DFT results

YPb3 (Pm-3m) | RPBE + Boltzmann transport with electron-phonon scattering (remark: the same calculation in r2SCAN missed its lab check on Hall coefficients for a constant mean free path; may not be converged) | ordinary weak-field Hall coefficient at 295 K (negative if electron-like): 0.707 ×10⁻¹⁰ m³/C | phonon-limited Hall mobility at 295 K: 2.1 cm²/(V s)
YCuSi (P6_3/mmc), r2SCAN structure | HSE06 + Boltzmann transport with a constant relaxation time (remark: the same calculation in r2SCAN missed its lab check on Hall coefficients for a constant mean free path; the mean Hall coefficient's sign depends on the scattering that is assumed) | ordinary weak-field Hall coefficient at 295 K (negative if electron-like) (field along a): 20.8 ×10⁻¹⁰ m³/C | ordinary weak-field Hall coefficient at 295 K (negative if electron-like) (field along c): 22.1 ×10⁻¹⁰ m³/C | ordinary weak-field Hall coefficient at 295 K (negative if electron-like) (averaged over directions): 21.3 ×10⁻¹⁰ m³/C
Pt5SnP (P4/mmm), r2SCAN structure | HSE06 + Boltzmann transport with a constant relaxation time (remark: the same calculation in r2SCAN missed its lab check on Hall coefficients for a constant mean free path; the lattice has imaginary phonons at 295 K in one or more functionals; a component's sign depends on the scattering that is assumed) | ordinary weak-field Hall coefficient at 295 K (negative if electron-like) (field along a): 1.36 ×10⁻¹⁰ m³/C | ordinary weak-field Hall coefficient at 295 K (negative if electron-like) (field along c): -2.92 ×10⁻¹⁰ m³/C | ordinary weak-field Hall coefficient at 295 K (negative if electron-like) (averaged over directions): -0.067 ×10⁻¹⁰ m³/C
La2PI2 (P-3m1), r2SCAN structure | HSE06 + Boltzmann transport with a constant mean free path (remark: the same calculation in r2SCAN missed its lab check; without dispersion, so weakly bound layers or chains may lie too far apart; so anisotropic that a polycrystal's value can lie far from the mean; numerically unsure, as it hardly conducts in one direction) | ordinary weak-field Hall coefficient at 295 K (negative if electron-like) (field along a): -5.68 ×10⁻¹⁰ m³/C | ordinary weak-field Hall coefficient at 295 K (negative if electron-like) (field along c): -10.2 ×10⁻¹⁰ m³/C | ordinary weak-field Hall coefficient at 295 K (negative if electron-like) (averaged over directions): -7.17 ×10⁻¹⁰ m³/C
BaBi3 (Pm-3m), r2SCAN structure | PBEsol + Boltzmann transport with a constant relaxation time (remark: the same calculation in r2SCAN missed its lab check on Hall coefficients for a constant mean free path; without dispersion, so weakly bound layers or chains may lie too far apart; the lattice has imaginary phonons at 295 K in one or more functionals) | ordinary weak-field Hall coefficient at 295 K (negative if electron-like): 1.55 ×10⁻¹⁰ m³/C
Y2Ni2Ga (Immm), r2SCAN structure, axes a < b < c | r2SCAN with spin–orbit coupling + Boltzmann transport with a constant relaxation time (remark: the same calculation in r2SCAN missed its lab check on Hall coefficients for a constant mean free path; a component's sign depends on the scattering that is assumed; so anisotropic that a polycrystal's value can lie far from the mean) | ordinary weak-field Hall coefficient at 295 K (negative if electron-like) (field along a): -0.699 ×10⁻¹⁰ m³/C | ordinary weak-field Hall coefficient at 295 K (negative if electron-like) (field along b): 3.80 ×10⁻¹⁰ m³/C | ordinary weak-field Hall coefficient at 295 K (negative if electron-like) (field along c): 3.75 ×10⁻¹⁰ m³/C | ordinary weak-field Hall coefficient at 295 K (negative if electron-like) (averaged over directions): 2.29 ×10⁻¹⁰ m³/C
Ni3Sn4 (C2/m), r2SCAN structure, axes b < c < a | HSE06 + Boltzmann transport with a constant mean free path (remark: the same calculation in r2SCAN missed its lab check; so anisotropic that a polycrystal's value can lie far from the mean) | ordinary weak-field Hall coefficient at 295 K (negative if electron-like) (averaged over directions): 3.29 ×10⁻¹⁰ m³/C
Li2AgSn2 (I4_1/amd), r2SCAN structure | HSE06 + Boltzmann transport with a constant relaxation time (remark: the same calculation in r2SCAN missed its lab check on Hall coefficients for a constant mean free path) | ordinary weak-field Hall coefficient at 295 K (negative if electron-like) (field along a): 4.77 ×10⁻¹⁰ m³/C | ordinary weak-field Hall coefficient at 295 K (negative if electron-like) (field along c): 3.22 ×10⁻¹⁰ m³/C | ordinary weak-field Hall coefficient at 295 K (negative if electron-like) (averaged over directions): 4.25 ×10⁻¹⁰ m³/C
Au2Al (Pnma), r2SCAN structure, axes b < a < c | LAK + Boltzmann transport with a constant relaxation time (remark: the same calculation in r2SCAN missed its lab check on Hall coefficients for a constant mean free path) | ordinary weak-field Hall coefficient at 295 K (negative if electron-like) (field along a): 0.920 ×10⁻¹⁰ m³/C | ordinary weak-field Hall coefficient at 295 K (negative if electron-like) (field along b): 0.362 ×10⁻¹⁰ m³/C | ordinary weak-field Hall coefficient at 295 K (negative if electron-like) (field along c): 2.70 ×10⁻¹⁰ m³/C | ordinary weak-field Hall coefficient at 295 K (negative if electron-like) (averaged over directions): 1.33 ×10⁻¹⁰ m³/C
BaAl2Ge2 (Pnma), r2SCAN structure, axes b < a < c | r2SCAN + Boltzmann transport with a constant relaxation time (remark: this method missed its lab check on Hall coefficients for a constant mean free path; its Fermi surface is small, so slight doping could change this greatly; the mean Hall coefficient's sign depends on the scattering that is assumed; so anisotropic that a polycrystal's value can lie far from the mean) | ordinary weak-field Hall coefficient at 295 K (negative if electron-like) (field along a): -14.9 ×10⁻¹⁰ m³/C | ordinary weak-field Hall coefficient at 295 K (negative if electron-like) (field along b): -40.3 ×10⁻¹⁰ m³/C | ordinary weak-field Hall coefficient at 295 K (negative if electron-like) (field along c): -107 ×10⁻¹⁰ m³/C | ordinary weak-field Hall coefficient at 295 K (negative if electron-like) (averaged over directions): -54.1 ×10⁻¹⁰ m³/C
NiRhP (P-62m), r2SCAN structure | r2SCAN with spin–orbit coupling + Boltzmann transport with a constant mean free path (remark: the same calculation in r2SCAN missed its lab check; the mean Hall coefficient's sign depends on the scattering that is assumed) | ordinary weak-field Hall coefficient at 295 K (negative if electron-like) (field along a): 5.14 ×10⁻¹⁰ m³/C | ordinary weak-field Hall coefficient at 295 K (negative if electron-like) (field along c): 1.61 ×10⁻¹⁰ m³/C | ordinary weak-field Hall coefficient at 295 K (negative if electron-like) (averaged over directions): 3.97 ×10⁻¹⁰ m³/C
CrB-type niobium monoboride (Cmcm), r2SCAN structure, axes c < a < b | r2SCAN with spin–orbit coupling + Boltzmann transport with a constant mean free path (remark: the same calculation in r2SCAN missed its lab check) | ordinary weak-field Hall coefficient at 295 K (negative if electron-like) (field along a): -5.38 ×10⁻¹⁰ m³/C | ordinary weak-field Hall coefficient at 295 K (negative if electron-like) (field along b): -3.85 ×10⁻¹⁰ m³/C | ordinary weak-field Hall coefficient at 295 K (negative if electron-like) (field along c): -8.47 ×10⁻¹⁰ m³/C | ordinary weak-field Hall coefficient at 295 K (negative if electron-like) (averaged over directions): -5.90 ×10⁻¹⁰ m³/C
La2B3Cl (P-6m2), r2SCAN structure | LAK + Boltzmann transport with a constant relaxation time (remark: the same calculation in r2SCAN missed its lab check on Hall coefficients for a constant mean free path; the mean Hall coefficient's sign depends on the scattering that is assumed) | ordinary weak-field Hall coefficient at 295 K (negative if electron-like) (field along a): 6.50 ×10⁻¹⁰ m³/C | ordinary weak-field Hall coefficient at 295 K (negative if electron-like) (field along c): 34.2 ×10⁻¹⁰ m³/C | ordinary weak-field Hall coefficient at 295 K (negative if electron-like) (averaged over directions): 15.7 ×10⁻¹⁰ m³/C
tantalum dihydride (Fm-3m), r2SCAN structure | PBEsol + Boltzmann transport with a constant relaxation time (remark: the same calculation in r2SCAN missed its lab check on Hall coefficients for a constant mean free path) | ordinary weak-field Hall coefficient at 295 K (negative if electron-like): -1.57 ×10⁻¹⁰ m³/C
Sr10Al4Si6O (Immm), r2SCAN structure, axes a < b < c | r2SCAN with spin–orbit coupling + Boltzmann transport with a constant mean free path (remark: the same calculation in r2SCAN missed its lab check; the mean Hall coefficient's sign depends on the scattering that is assumed; so anisotropic that a polycrystal's value can lie far from the mean; numerically unsure, as it hardly conducts in one direction) | ordinary weak-field Hall coefficient at 295 K (negative if electron-like) (field along a): 369 ×10⁻¹⁰ m³/C | ordinary weak-field Hall coefficient at 295 K (negative if electron-like) (field along b): 0.323 ×10⁻¹⁰ m³/C | ordinary weak-field Hall coefficient at 295 K (negative if electron-like) (field along c): 8.03 ×10⁻¹⁰ m³/C | ordinary weak-field Hall coefficient at 295 K (negative if electron-like) (averaged over directions): 126 ×10⁻¹⁰ m³/C
CsCl-type AuCd, r2SCAN structure | LAK + Boltzmann transport with a constant relaxation time (remark: the same calculation in r2SCAN missed its lab check on Hall coefficients for a constant mean free path; the lattice has imaginary phonons at 295 K in one or more functionals; the mean Hall coefficient's sign depends on the scattering that is assumed) | ordinary weak-field Hall coefficient at 295 K (negative if electron-like): -0.116 ×10⁻¹⁰ m³/C
ε-tantalum mononitride (P-62m) | r2SCAN + Boltzmann transport with electron-phonon scattering (remark: this method missed its lab check on Hall coefficients for a constant mean free path) | ordinary weak-field Hall coefficient at 295 K (negative if electron-like) (field along a): 4.66 ×10⁻¹⁰ m³/C | ordinary weak-field Hall coefficient at 295 K (negative if electron-like) (field along c): -5.29 ×10⁻¹⁰ m³/C | ordinary weak-field Hall coefficient at 295 K (negative if electron-like) (averaged over directions): 1.34 ×10⁻¹⁰ m³/C | phonon-limited Hall mobility at 295 K (from the means over directions): 12 cm²/(V s)
ZrMoP (P-62m), r2SCAN structure | r2SCAN + Boltzmann transport with a constant relaxation time (remark: this method missed its lab check on Hall coefficients for a constant mean free path; the mean Hall coefficient's sign depends on the scattering that is assumed; so anisotropic that a polycrystal's value can lie far from the mean) | ordinary weak-field Hall coefficient at 295 K (negative if electron-like) (field along a): 0.979 ×10⁻¹⁰ m³/C | ordinary weak-field Hall coefficient at 295 K (negative if electron-like) (field along c): -6.20 ×10⁻¹⁰ m³/C | ordinary weak-field Hall coefficient at 295 K (negative if electron-like) (averaged over directions): -1.41 ×10⁻¹⁰ m³/C
Cs5Cd2Tl11 (Amm2), r2SCAN structure, axes a < c < b | HSE06 + Boltzmann transport with a constant mean free path (remark: the same calculation in r2SCAN missed its lab check; so anisotropic that a polycrystal's value can lie far from the mean) | ordinary weak-field Hall coefficient at 295 K (negative if electron-like) (field along a): 139 ×10⁻¹⁰ m³/C | ordinary weak-field Hall coefficient at 295 K (negative if electron-like) (field along b): 74.9 ×10⁻¹⁰ m³/C | ordinary weak-field Hall coefficient at 295 K (negative if electron-like) (field along c): 58.6 ×10⁻¹⁰ m³/C | ordinary weak-field Hall coefficient at 295 K (negative if electron-like) (averaged over directions): 90.8 ×10⁻¹⁰ m³/C
Ca2Rh5B4 (Fmmm), r2SCAN structure, axes a < b < c | r2SCAN with spin–orbit coupling + Boltzmann transport with a constant relaxation time (remark: the same calculation in r2SCAN missed its lab check on Hall coefficients for a constant mean free path) | ordinary weak-field Hall coefficient at 295 K (negative if electron-like) (field along a): 3.96 ×10⁻¹⁰ m³/C | ordinary weak-field Hall coefficient at 295 K (negative if electron-like) (field along b): 6.84 ×10⁻¹⁰ m³/C | ordinary weak-field Hall coefficient at 295 K (negative if electron-like) (field along c): 4.72 ×10⁻¹⁰ m³/C | ordinary weak-field Hall coefficient at 295 K (negative if electron-like) (averaged over directions): 5.17 ×10⁻¹⁰ m³/C
Li3Pb (Fm-3m), r2SCAN structure | PBEsol + Boltzmann transport with a constant relaxation time (remark: the same calculation in r2SCAN missed its lab check on Hall coefficients for a constant mean free path) | ordinary weak-field Hall coefficient at 295 K (negative if electron-like): 2.31 ×10⁻¹⁰ m³/C
LaRhGe2 (Cmcm), r2SCAN structure, axes c < a < b | LAK + Boltzmann transport with a constant relaxation time (remark: the same calculation in r2SCAN missed its lab check on Hall coefficients for a constant mean free path; a component's sign depends on the scattering that is assumed; so anisotropic that a polycrystal's value can lie far from the mean) | ordinary weak-field Hall coefficient at 295 K (negative if electron-like) (field along a): 4.15 ×10⁻¹⁰ m³/C | ordinary weak-field Hall coefficient at 295 K (negative if electron-like) (field along b): 0.275 ×10⁻¹⁰ m³/C | ordinary weak-field Hall coefficient at 295 K (negative if electron-like) (field along c): 1.95 ×10⁻¹⁰ m³/C | ordinary weak-field Hall coefficient at 295 K (negative if electron-like) (averaged over directions): 2.13 ×10⁻¹⁰ m³/C
yttrium tritelluride (Cmcm), r2SCAN structure, axes a < c < b | r2SCAN + Boltzmann transport with a constant mean free path (remark: this method missed its lab check; without dispersion, so weakly bound layers or chains may lie too far apart; so anisotropic that a polycrystal's value can lie far from the mean; numerically unsure, as it hardly conducts in one direction) | ordinary weak-field Hall coefficient at 295 K (negative if electron-like) (field along a): -1.74 ×10⁻¹⁰ m³/C | ordinary weak-field Hall coefficient at 295 K (negative if electron-like) (field along b): 0.019 ×10⁻¹⁰ m³/C | ordinary weak-field Hall coefficient at 295 K (negative if electron-like) (field along c): -8.04 ×10⁻¹⁰ m³/C | ordinary weak-field Hall coefficient at 295 K (negative if electron-like) (averaged over directions): -3.25 ×10⁻¹⁰ m³/C
LaPd2Al2 (P4/nmm), r2SCAN structure | PBEsol + Boltzmann transport with a constant mean free path (remark: the same calculation in r2SCAN missed its lab check; the mean Hall coefficient's sign depends on the scattering that is assumed; so anisotropic that a polycrystal's value can lie far from the mean) | ordinary weak-field Hall coefficient at 295 K (negative if electron-like) (field along a): -1.34 ×10⁻¹⁰ m³/C | ordinary weak-field Hall coefficient at 295 K (negative if electron-like) (field along c): 0.765 ×10⁻¹⁰ m³/C | ordinary weak-field Hall coefficient at 295 K (negative if electron-like) (averaged over directions): -0.638 ×10⁻¹⁰ m³/C